PBEsol (partly with r2SCAN force constants) + T-matrix and Boltzmann transport gives Be on Zn's site in ZnInGaO4 (R3m) (ordered model, neutral, 1e20 defects/cm³, 300 K, relaxation-time approximation) (remark: the same calculation in r2SCAN missed its lab check; the real, disordered material conducts heat much less well) a phonon mean free path (below which 50% of the heat is carried) of 200 nm.